Computed values

Formula & System & Method & Remark & Result \\
\hline
amorphous In-Ga-O with In:Ga = 1:2 & In atom (bonded to 6 O; to 5 O without the defect; 3.36 Å from the defect) at interstitial H (charge -1; as H on metal; nearest metals Ga at 1.5 Å, Ga at 2.8 Å, Ga at 3.0 Å, Ga at 3.3 Å and In at 3.4 Å) & LAK on r2SCAN geometries & such values missed their lab check, which had only other elements; a learned potential made the glass; usually not the lowest form at this charge & quadrupole coupling C_Q of ¹¹⁵In -177 MHz \\
amorphous In-Ga-Zn-O (In:Ga:Zn = 2:1:3) & In atom (bonded to 5 O; to 6 O without the defect; 2.47 Å from the defect) at an O vacancy holding one H (charge -1; as H on metal; the missing O was bonded to 2 In and 2 Zn; nearest metals Zn at 1.5 Å, In at 1.7 Å, Zn at 2.1 Å, In at 2.5 Å and In at 3.5 Å) & HSE06 on r2SCAN geometries & such values missed their lab check, which had only other elements; a learned potential made the glass; it may ionize in a larger cell; metals trap two of the electrons, and in HSE06 such forms are almost never as stable as charge +1 & quadrupole coupling C_Q of ¹¹⁵In 202 MHz \\
amorphous In-Ga oxide (In:Ga = 2:1) & In atom (bonded to 6 O; 3.58 Å from the defect) at interstitial H (charge -1; as H on metal; nearest metals In at 1.8 Å, In at 2.0 Å, In at 2.1 Å, Ga at 3.2 Å and In at 3.5 Å) & LAK on r2SCAN geometries & such values missed their lab check, which had only other elements; a learned potential made the glass; usually not the lowest form at this charge & quadrupole coupling C_Q of ¹¹⁵In 272 MHz \\
amorphous In-Ga-Zn-O (In:Ga:Zn = 4:1:1) & In atom (bonded to 5 O at 2.04 to 2.19 Å), pristine structure from quench run 7 & DFT-r2SCAN & such values missed their lab check, which had only other elements; a learned potential made the glass & quadrupole coupling C_Q of ¹¹⁵In 166 MHz; field-gradient asymmetry η 0.70 \\
amorphous In-Ga-Zn-O (In:Ga:Zn = 3:1:1) & In atom (bonded to 5 O; 3.11 Å from the defect) at an O vacancy (charge +2; the missing O was bonded to 2 In and 1 Ga; nearest metals Ga at 2.1 Å, In at 2.2 Å, In at 2.3 Å, In at 3.1 Å and Zn at 3.4 Å) & DFT-r2SCAN & such values missed their lab check, which had only other elements; a learned potential made the glass & quadrupole coupling C_Q of ¹¹⁵In -126 MHz; field-gradient asymmetry η 0.85 \\
glassy In$_2$O$_3$ & In atom (bonded to 6 O; 2.73 Å from the defect) (the lower in coupling of 2 such) at interstitial H (charge -1; as a hydroxyl; nearest metals In at 2.6 Å, In at 2.7 Å, In at 2.7 Å, In at 2.7 Å and In at 2.9 Å) & DFT-r2SCAN & such values missed their lab check, which had only other elements; a learned potential made the glass; it may ionize in a larger cell; metals trap two of the electrons, and in HSE06 such forms are almost never as stable as charge +1 & quadrupole coupling C_Q of ¹¹⁵In 132 MHz; field-gradient asymmetry η 0.73 \\
amorphous In-Ga-Zn-O (In:Ga:Zn = 3:2:1) & In atom (bonded to 5 O; 3.42 Å from the defect) at an O vacancy (charge +2; the missing O was bonded to 1 In and 2 Ga; nearest metals Ga at 1.7 Å, In at 2.4 Å, Ga at 2.9 Å, Ga at 3.0 Å and In at 3.4 Å) & HSE06 on r2SCAN geometries & such values missed their lab check, which had only other elements; a learned potential made the glass; includes a lasting rearrangement of the glass & quadrupole coupling C_Q of ¹¹⁵In -79 MHz \\
amorphous In-Ga oxide (In:Ga = 3:1) & In atom (bonded to 6 O; to 5 O without the defect; 3.79 Å from the defect) at an O vacancy holding two H (charge +2; as one H on metal and a hydroxyl; the missing O was bonded to 4 In; nearest metals In at 2.2 Å, In at 2.2 Å, In at 2.2 Å, In at 2.7 Å and In at 3.8 Å) & HSE06 on r2SCAN geometries & such values missed their lab check, which had only other elements; a learned potential made the glass & quadrupole coupling C_Q of ¹¹⁵In -257 MHz \\
amorphous In-Ga-Zn oxide (In:Ga:Zn = 3:1:2) & In atom (bonded to 4 O; to 5 O without the defect; 2.46 Å from the defect) at an O vacancy with one H 3.3 Å away (charge -1; as H on metal; the missing O was bonded to 3 In and 1 Zn; the metals nearest to the vacant site are In at 1.7 Å, In at 2.1 Å, In at 2.5 Å, In at 2.7 Å and Zn at 3.7 Å) & DFT-r2SCAN & such values missed their lab check, which had only other elements; a learned potential made the glass; it may ionize in a larger cell; metals trap two of the electrons, and in HSE06 such forms are almost never as stable as charge +1 & quadrupole coupling C_Q of ¹¹⁵In -292 MHz; field-gradient asymmetry η 0.81 \\
amorphous InGaZnO4 & In atom (bonded to 6 O; 3.20 Å from the defect) at an O vacancy with one H 2.7 Å away (charge -1; as H on metal; the missing O was bonded to 1 In and 3 Zn; the metals nearest to the vacant site are In at 1.4 Å, Zn at 2.2 Å, Zn at 2.4 Å, Zn at 3.0 Å and In at 3.2 Å) & LAK on r2SCAN geometries & such values missed their lab check, which had only other elements; a learned potential made the glass; metals trap two of the electrons, and in HSE06 such forms are almost never as stable as charge +1; includes a lasting rearrangement of the glass & quadrupole coupling C_Q of ¹¹⁵In -116 MHz \\
amorphous In-Ga-Zn oxide (In:Ga:Zn = 10:1:1) & In atom (bonded to 6 O; to 7 O without the defect; 2.39 Å from the defect) at an O vacancy (charge +2; the missing O was bonded to 2 In and 1 Ga; nearest metals Ga at 2.1 Å, In at 2.4 Å, In at 2.4 Å, Zn at 2.9 Å and In at 3.5 Å) & DFT-r2SCAN & such values missed their lab check, which had only other elements; a learned potential made the glass; the sign means little, as η is near 1 & quadrupole coupling C_Q of ¹¹⁵In -207 MHz; field-gradient asymmetry η 0.93 \\
amorphous In-Ga-Zn-O (In:Ga:Zn = 5:1:6) & In atom (bonded to 6 O; 2.97 Å from the defect) at interstitial H (charge +1; as a hydroxyl; nearest metals In at 2.4 Å, Zn at 2.5 Å, In at 2.6 Å, In at 2.7 Å and In at 3.0 Å) & DFT-r2SCAN & such values missed their lab check, which had only other elements; a learned potential made the glass & quadrupole coupling C_Q of ¹¹⁵In -138 MHz; field-gradient asymmetry η 0.56 \\
amorphous In-Ga-O with In:Ga = 1:5 & In atom (bonded to 6 O; 3.52 Å from the defect) at an O vacancy holding one H (charge -1; as H on metal; the missing O was bonded to 3 Ga; nearest metals Ga at 2.0 Å, Ga at 2.2 Å, Ga at 2.2 Å, Ga at 3.4 Å and In at 3.5 Å) & DFT-r2SCAN & such values missed their lab check, which had only other elements; a learned potential made the glass; it may ionize in a larger cell; metals trap two of the electrons, and in HSE06 such forms are almost never as stable as charge +1 & quadrupole coupling C_Q of ¹¹⁵In 141 MHz; field-gradient asymmetry η 0.36 \\
amorphous In-Zn-O with In:Zn = 1:1 & In atom (bonded to 5 O; 2.99 Å from the defect) at an O vacancy with one H 2.2 Å away (charge -1; as H on metal; the missing O was bonded to 2 In and 1 Zn; the metals nearest to the vacant site are Zn at 1.7 Å, In at 1.7 Å, In at 1.9 Å, Zn at 3.1 Å and Zn at 3.5 Å) & LAK on r2SCAN geometries & such values missed their lab check, which had only other elements; a learned potential made the glass; it may ionize in a larger cell; metals trap two of the electrons, and in HSE06 such forms are almost never as stable as charge +1 & quadrupole coupling C_Q of ¹¹⁵In 138 MHz \\
amorphous In-Zn oxide (In:Zn = 2:1) & In atom (bonded to 6 O at 2.12 to 2.35 Å), defect-free, quenched sample 5 & HSE06 on r2SCAN geometries & such values missed their lab check, which had only other elements; a learned potential made the glass & quadrupole coupling C_Q of ¹¹⁵In 138 MHz \\
amorphous In-Ga-Zn-O (In:Ga:Zn = 2:1:2) & In atom (bonded to 6 O; 2.64 Å from the defect) at interstitial H (charge +1; as a hydroxyl; nearest metals Zn at 2.5 Å, In at 2.6 Å, In at 2.7 Å, Zn at 2.9 Å and In at 3.1 Å) & DFT-r2SCAN & such values missed their lab check, which had only other elements; a learned potential made the glass & quadrupole coupling C_Q of ¹¹⁵In 92 MHz; field-gradient asymmetry η 0.76 \\
amorphous In-Ga-Zn-O (In:Ga:Zn = 5:1:3) & In atom (bonded to 6 O; 2.49 Å from the defect) at interstitial H (charge -1; as a hydroxyl; nearest metals In at 2.5 Å, In at 2.5 Å, Zn at 2.5 Å, In at 2.6 Å and In at 2.7 Å) & HSE06 on r2SCAN geometries & such values missed their lab check, which had only other elements; a learned potential made the glass; it may ionize in a larger cell; metals trap two of the electrons, and in HSE06 such forms are almost never as stable as charge +1; includes a lasting rearrangement of the glass & quadrupole coupling C_Q of ¹¹⁵In 113 MHz \\
amorphous In-Ga-Zn-O (In:Ga:Zn = 2:3:1) & In atom (bonded to 6 O; 3.12 Å from the defect) at an O vacancy holding two H (charge 0; as two H on metals; the missing O was bonded to 1 In and 2 Ga; nearest metals In at 1.9 Å, Ga at 2.0 Å, Ga at 2.5 Å, Ga at 3.2 Å and Ga at 3.6 Å) & HSE06 on r2SCAN geometries & such values missed their lab check, which had only other elements; a learned potential made the glass; includes a lasting rearrangement of the glass & quadrupole coupling C_Q of ¹¹⁵In -71 MHz \\
amorphous In-Zn-O with In:Zn = 1:3 & In atom (bonded to 5 O; to 6 O without the defect; 2.65 Å from the defect) at an O vacancy (charge +2; the missing O was bonded to 1 In and 3 Zn; nearest metals Zn at 2.2 Å, Zn at 2.4 Å, Zn at 2.4 Å, In at 2.6 Å and Zn at 3.1 Å) & HSE06 on r2SCAN geometries & such values missed their lab check, which had only other elements; a learned potential made the glass & quadrupole coupling C_Q of ¹¹⁵In 149 MHz \\
amorphous In-Ga-Zn-O (In:Ga:Zn = 1:4:1) & In atom (bonded to 6 O at 2.16 to 2.47 Å), pristine structure from quench run 4 & DFT-r2SCAN & such values missed their lab check, which had only other elements; a learned potential made the glass & quadrupole coupling C_Q of ¹¹⁵In 251 MHz; field-gradient asymmetry η 0.66 \\
amorphous In-Zn oxide (In:Zn = 5:1) & In atom (bonded to 6 O; 2.60 Å from the defect) at interstitial H (charge -1; as a hydroxyl; nearest metals Zn at 2.6 Å, In at 2.6 Å, In at 2.7 Å, In at 2.8 Å and In at 2.8 Å) & DFT-r2SCAN & such values missed their lab check, which had only other elements; a learned potential made the glass; it may ionize in a larger cell; metals trap two of the electrons, and in HSE06 such forms are almost never as stable as charge +1; includes a lasting rearrangement of the glass & quadrupole coupling C_Q of ¹¹⁵In 169 MHz; field-gradient asymmetry η 0.84 \\
amorphous In-Ga-Zn oxide (In:Ga:Zn = 1:2:1) & In atom (with a share of the trapped electrons; neighbours O at 2.25, 2.26, 2.29 and 2.61 Å; nearest metal Ga at 2.73 Å; 2.8 Å from the defect) at interstitial H (charge -1; as a hydroxyl; nearest metals Ga at 2.5 Å, Ga at 2.5 Å, Ga at 2.8 Å, In at 2.8 Å and In at 3.0 Å) & LAK on r2SCAN geometries & such values missed their lab check, which had only other elements; a learned potential made the glass; it may ionize in a larger cell; metals trap two of the electrons, and in HSE06 such forms are almost never as stable as charge +1; includes a lasting rearrangement of the glass & quadrupole coupling C_Q of ¹¹⁵In -331 MHz; field-gradient asymmetry η 0.73 \\
amorphous In-Ga-Zn-O (In:Ga:Zn = 2:1:1) & In atom (bonded to 6 O; 3.15 Å from the defect) at interstitial H (charge -1; as H on metal; nearest metals In at 1.8 Å, In at 1.9 Å, Zn at 2.7 Å, Zn at 3.0 Å and In at 3.2 Å) & DFT-r2SCAN & such values missed their lab check, which had only other elements; a learned potential made the glass; usually not the lowest form at this charge & quadrupole coupling C_Q of ¹¹⁵In -167 MHz; field-gradient asymmetry η 0.79 \\
amorphous In-Ga oxide (In:Ga = 1:1) & In atom (bonded to 5 O; 3.86 Å from the defect) at interstitial H (charge -1; as H on metal; nearest metals Ga at 1.7 Å, In at 1.8 Å, Ga at 2.7 Å, In at 3.1 Å and Ga at 3.3 Å) & HSE06 on r2SCAN geometries & such values missed their lab check, which had only other elements; a learned potential made the glass; usually not the lowest form at this charge; includes a lasting rearrangement of the glass & quadrupole coupling C_Q of ¹¹⁵In 342 MHz \\